An ordered monolayer of the thiol C18H38S (R-SH → RS* + ½ H2, R = octadecyl) on bare Ni(111) surface (grafting density 4.81 molecules/nm², 1 per simulation cell) was studied in BEEF-vdW on rev-vdW-DF2 geometries (remark: not checked against measurements), where its energy of reaction per attached molecule starting from the unfunctionalised substrate and the gas (negative if downhill) equals -2.23 eV and its WF of the uncoated surface equals 5.28 eV.
Within BEEF-vdW on rev-vdW-DF2 geometries, an ordered monolayer of the amine C12H27N (R-NH2 → RNH2*, R = dodecyl) on bare w-ZnO(10$\bar{1}$0) (grafting density 3.98 molecules/nm², 2 per simulation cell) (remark: not checked against measurements) is found to have an energy of reaction per attached molecule starting from the unfunctionalised substrate and the gas (negative if downhill) of -1.78 eV.
An ordered monolayer of the thiol C6H6S (R-SH → RS* + H*, R = phenyl, H* on a surface anion) on bare rutile GeO2(110) (2.8 molecules per nm², 1 per cell) was studied in BEEF-vdW on rev-vdW-DF2 geometries (remark: not checked against measurements; sensitive to the slab's thickness), where its energy of reaction per attached molecule starting from the unfunctionalised substrate and the gas (negative if downhill) equals -1.29 eV.
Within optB88-vdW on rev-vdW-DF2 geometries, an ordered monolayer of the carboxylic acid C11H5F17O2 (R-COOH → RCOO* + ½ H2, R = 1H,1H,2H,2H-perfluorodecyl) on uncoated NiAl(110) substrate (grafting density 3.46 molecules/nm², 2 per simulation cell) (remark: not checked against measurements) is found to have an energy of reaction per attached molecule starting from the unfunctionalised substrate and the gas (negative if downhill) of -2.80 eV.
Within rev-vdW-DF2, an ordered monolayer of the carboxylic acid C13H23F3O2 (R-COOH → RCOO* + ½ H2, R = 12,12,12-trifluorododecyl) on bare Rh(111) surface (grafting density 4.02 molecules/nm², 1 per simulation cell) (remark: not checked against measurements) is found to have an energy of reaction per attached molecule starting from the unfunctionalised substrate and the gas (negative if downhill) of -1.86 eV, a monolayer formation energy per unit area from the uncoated surface and the gas (negative if favourable) of -7.5 eV/nm² and a WF of the uncoated surface of 5.47 eV.
An ordered monolayer of the phosphonic acid C12H11O3P (R-PO(OH)2 → RPO3H* + ½ H2, R = biphenyl-4-yl) on bare Ag(111) surface (grafting density 4.63 molecules/nm², 2 per simulation cell) was studied in optB88-vdW on rev-vdW-DF2 geometries (remark: not checked against measurements), where its energy of reaction per attached molecule starting from the unfunctionalised substrate and the gas (negative if downhill) equals -2.17 eV.
An ordered monolayer of the carboxylic acid C12H22O2 (R-COOH → RCOO* + ½ H2, R = undec-10-enyl) on bare Cu(100) surface (grafting density 5.26 molecules/nm², 2 per simulation cell) was studied in BEEF-vdW on rev-vdW-DF2 geometries (remark: not checked against measurements), where its energy of reaction per attached molecule starting from the unfunctionalised substrate and the gas (negative if downhill) equals -1.14 eV and its WF of the uncoated surface equals 4.73 eV.
Within BEEF-vdW on rev-vdW-DF2 geometries, an ordered monolayer of the thiol C8H18S (R-SH → RS* + ½ H2, R = octyl) on bare WC(0001), ending in W (grafting density 3.9 molecules/nm², 2 per simulation cell) (remark: not checked against measurements) is found to have an energy of reaction per attached molecule starting from the unfunctionalised substrate and the gas (negative if downhill) of -2.61 eV and a WF of the uncoated surface of 5.11 eV.
Within rev-vdW-DF2, an ordered monolayer of the sulfonic acid C12H26O3S (R-SO3H → RSO3* + H*, R = dodecyl, H* on a surface anion) on uncoated MgO(100) substrate (grafting density 3.25 molecules/nm², 2 per simulation cell) (remark: not checked against measurements) is found to have an energy of reaction per attached molecule starting from the unfunctionalised substrate and the gas (negative if downhill) of -2.89 eV and a monolayer formation energy per unit area from the uncoated surface and the gas (negative if favourable) of -9.4 eV/nm².
Within r²SCAN+rVV10 on rev-vdW-DF2 geometries, an ordered monolayer of the alkyne C8H6 (R-C≡CH → RCC* + ½ H2, R = phenyl) on bare Au(111) (3.43 molecules per nm², 1 per cell) (remark: not checked against measurements; without the herringbone reconstruction) is found to have an energy of reaction per attached molecule starting from the unfunctionalised substrate and the gas (negative if downhill) of -0.33 eV and a WF of the uncoated surface of 5.28 eV.
Within optB88-vdW on rev-vdW-DF2 geometries, an ordered monolayer of the alkyne C14H26 (R-C≡CH → RCC* + ½ H2, R = dodecyl) on bare Al(111) surface (grafting density 3.63 molecules/nm², 1 per simulation cell) (remark: not checked against measurements; a thicker slab binds a little more weakly) is found to have an energy of reaction per attached molecule starting from the unfunctionalised substrate and the gas (negative if downhill) of -1.90 eV.
An ordered monolayer of the carboxylic acid C7HF5O2 (R-COOH → RCOO* + H*, R = pentafluorophenyl, H* on a surface anion) on bare AlN(10-10) (4.32 molecules per nm², 2 per cell) was studied in rev-vdW-DF2 (remark: not checked against measurements), where its energy of reaction per attached molecule starting from the unfunctionalised substrate and the gas (negative if downhill) equals -4.39 eV and its monolayer formation energy per unit area from the uncoated surface and the gas (negative if favourable) equals -19.0 eV/nm².